First-principles data

compound  space group  method  volume [Å³/atom]
orthorhombic Pd-Au compound PdAu5  Cmmm  SevenNet-l3i5 (machine-learned potential)  17.6